r2SCAN run on cubic Si [Fd3̄m, no. 227], boron interstitial at the 30° Shockley partial, Burgers vector 1/6⟨112⟩, line along ⟨110⟩, glide plane (111), core structure: glide set, with its core atoms paired along the line, one defect per 15.4 Å of line (remark: this method missed its lab check) finished: E_b to the dislocation (E_b > 0 attractive), E_F at midgap, q_core = 0, q_bulk = +1 = 1.06 eV, defect–dislocation interaction energy at defect charge q = +1, with attraction counted as positive = 0.88 eV, defect–dislocation interaction energy at defect charge q = 0, with attraction counted as positive = 1.37 eV, defect–dislocation interaction energy at defect charge q = -1, with attraction counted as positive = 1.51 eV
RPBE on PBEsol geometries run on cubic Mo [Im3̄m, no. 229], substitutional In (Mo site) at the mixed-character 1/2⟨111⟩ dislocation with 71° between line and Burgers vector, b = 1/2⟨111⟩, ξ ∥ ⟨111⟩, (110) glide plane, defect repeated periodically every 8.1 Å along the line (remark: the same calculation in r2SCAN missed its lab check in other metals) finished: E_b to the dislocation, positive if attractive = 0.90 eV